optB88-vdW run on orthorhombic tantalum(V) oxide (Ta₂O₅) (space group Cmmm) finished: E_f = -3.1 eV per atom [expt.: Ta2O5 (phase not stated): formation enthalpy -2089.2 kJ/mol]